Simulation summary

Sr2ZrHfO6 (Fm-3m) | r²SCAN+rVV10 | calculated band gap: 4.08 eV
Ti2MnFePt2Al2 (P-4m2) | MACE-MPA-0 (machine-learned potential) (remark: without LO-TO splitting) | highest zone-center phonon: 308 cm-1
CH4N2Se (P4/nmm) | SevenNet-0+D3(BJ) (machine-learned potential) (remark: doubtful: it relaxed to a cell whose proportions differ from the given one's by over 8%) | bulk modulus: 23 GPa
LaHAt2 (R3m), on the lattice of LaFAt2 | HSE06+D3 | mean distance to the nearest neighbour: 2.923 Å | mean distance from the H site to its 3 nearest neighbours: 2.492 Å
yttrium oxybromide (P4/nmm) | HSE06+D3 | calculated smallest direct gap: 5.823 eV | hole mass (harmonic mean over directions): 0.928 m_e
Mg4MnCd3S4Te4 (Cm), +3% uniaxial strain along [010] | TASK | largest spin moment on one atom: 4.552 μB
CsMg4SbBi2 (P4/mmm) | r²SCAN+D3(BJ) | calculated smallest direct gap: 1.266 eV
Na4Y2ScInS8 (C2/m), +3% biaxial strain in the (100) plane | DFT-r2SCAN | lattice constant a: 13.39 Å | lattice constant b: 8.011 Å | lattice constant c: 8.216 Å | density: 3.158 g/cm³ | mean distance to the nearest neighbour: 2.700 Å | shortest distance from Y to its first shell of neighbours: 2.715 Å
barium chromium vanadium oxide BaCrV2O8 (P-3m1) | AM05 (remark: doubtful: it includes the strain energy of another functional's geometry) | formation energy: -2.49 eV/atom
Al2GaSe3 (C2/m) | PET-OMAD-S+D3(BJ) (machine-learned potential) (remark: without LO-TO splitting) | highest zone-center phonon: 435 cm-1
cadmium zinc telluride Cd2Zn5Te7 (R3m) | bond-order (force field) | elastic constant C44: 20.44 GPa | Poisson's ratio (Hill average): 0.327 | longitudinal speed of sound in a polycrystal: 3.479 km/s | transverse speed of sound in a polycrystal: 1.764 km/s | elastic Debye temperature: 191.3 K
copper chromium telluride CuCrTe2 (R-3m), at 6 GPa | DFT-HSE06 (remark: doubtful: it relaxed to a cell whose proportions differ from the given one's by over 8%) | magnetic moment: 0.75 μB/atom
AsTaO4 (P-4m2) | SevenNet-0 (machine-learned potential) | volume: 11.4 Å³/atom
Zr8Rh2FeNi (P4212), -0.75% biaxial strain in the (001) plane | DFT-r2SCAN | density of states within about 0.4 eV of the Fermi level: 1.073 states/eV per atom | energy relative to the unstrained cell: 1.715 meV/atom | mean in-plane stress, positive in tension: -1.947 GPa
rubidium lithium platinum fluoride RbLiPtF6 (P312) | AM05 | shear modulus (Hill average): 9.84 GPa | Young's modulus (Hill average): 25.65 GPa | elastic constant C11: 34.45 GPa | elastic constant C12: 15.65 GPa | elastic constant C13: 15.08 GPa
Sc2BiSbTe6 (Cm) | rVV10 | calculated band gap: 0.56 eV